C6O3N6 (space group P63/m) by HSE06 hybrid DFT -> calculated direct gap Eg^dir 5.37 eV